First-principles data

Within r2SCAN, In substituting for vanadium in A15 SnV₃ (space group Pm3̄n) (1/24 substitution) is found to have a substitutional energy of 0.88 eV.

Te substituting for Br in AuBr₄Cl₂CuRb₂ (space group I4/mmm) (1/12 substitution) was studied in PET-OMat-S (machine-learned potential), where its substitutional energy equals 1.71 eV.

Tc substituting for Os in Cl₆HOs (space group C2/m) (1/4 substitution) was studied in r2SCAN+rVV10, where its substitutional energy equals -1.22 eV.

Ag substituting for Cu in BaCuSn (space group P-6m2) (1 in 8) was studied in LDA (remark: doubtful: it includes the strain energy of another functional's geometry), where its substitutional energy equals -0.28 eV.

Hf substituting for Ti (next to 4 Ir, 4 Rh and 4 Ti) in IrRh₂Ti₃ (space group P4/mmm) (1/12 substitution) was studied in PBEsol, where its substitutional energy equals 0.03 eV.

Within PBEsol, Al substituting for Cu (site 2 of 2) in BaCu₃O₄ (space group Cmmm) (1/12 substitution) is found to have a substitutional energy of -4.44 eV.

Cu substituting for Si in orthorhombic beryllium silicon nitride (1/8 substitution) was studied in TM (remark: doubtful: it includes the strain energy of another functional's geometry), where its substitutional energy equals 7.73 eV.

W substituting for Co in L12 Co₃V (1/24 substitution) was studied in SevenNet-0 (machine-learned potential), where its substitutional energy equals 0.28 eV.

Cu substituting for Mn in MnFeIr2Co2Ga2 (space group P-4m2) (1 in 4) was studied in PBEsol, where its substitutional energy equals 0.79 eV.

Mn substituting for Sb in LaYSbTe (space group R3m) (1 in 7) was studied in LDA (remark: doubtful: it includes the strain energy of another functional's geometry), where its substitutional energy equals 4.75 eV.

Ce substituting for Y in rock-salt YN (space group Fm-3m) (1 in 16) was studied in r2SCAN, where its substitutional energy equals 0.56 eV.

Within HSE06, Sb substituting for Mg (site 2 of 2) in magnesium orthovanadate (Mg₃V₂O₈) (space group Cmce) (1/6 substitution) is found to have a substitutional energy of 6.20 eV.

Pb substituting for In (3-fold site) in indium(I) sulfide (In₂S) (space group R3̄m) (1/16 substitution) was studied in HSE06 (remark: doubtful: it includes the strain energy of another functional's geometry), where its substitutional energy equals 0.38 eV.

Within r2SCAN, Sn substituting for As in GaAs (space group P42/mnm) (1 in 16) is found to have a substitutional energy of 1.86 eV.

Within PBEsol, Sn substituting for Si (5-fold site) in BaPdSi₃ (space group I4mm) (1/15 substitution) is found to have a substitutional energy of 0.03 eV.

Li substituting for Al in Heusler AlCu₂Ti (1/8 substitution) was studied in SevenNet-0 (machine-learned potential), where its substitutional energy equals 1.25 eV.

Within LDA, Hf substituting for Al (site 2 of 3) in Al₆Fe (space group Cmcm) (1/24 substitution) (remark: doubtful: it includes the strain energy of another functional's geometry) is found to have a substitutional energy of -0.24 eV.

Within PBEsol, Sb substituting for Si (site 1 of 3) in Co₆Si₆Ti (space group P3̄1m) (1/18 substitution) is found to have a substitutional energy of 2.31 eV.

Within r2SCAN-L, Ga substituting for Ge in AsCuGeS (space group R3m) (1/13 substitution) (remark: doubtful: it includes the strain energy of another functional's geometry) is found to have a substitutional energy of -0.92 eV.

Sb substituting for Se (next to 4 La and 1 Se) in lanthanum diselenide (LaSe₂) (space group C2/m) (1/16 substitution) was studied in HSE06 (remark: doubtful: it includes the strain energy of another functional's geometry), where its substitutional energy equals 2.19 eV.

Within PBEsol, Sb substituting for Mn (site 1 of 2) in CuMgMn₃O₈ (space group C2/m) (1/6 substitution) (remark: doubtful) is found to have a substitutional energy of 1.20 eV.

Se substituting for S in RhBiS2 (space group R-3m) (1 in 14) was studied in LDA (remark: doubtful: it includes the strain energy of another functional's geometry), where its substitutional energy equals 0.63 eV.

Within PET-OMat-S (machine-learned potential), Ag substituting for Rh in Bi₂RhY (space group C2/m) (1/8 substitution) is found to have a substitutional energy of 0.76 eV.

Sc substituting for Zr in CoIrZr₂ (space group P4/mmm) (1/16 substitution) was studied in PET-OMat-S (machine-learned potential) (remark: not the ground state), where its substitutional energy equals -0.34 eV.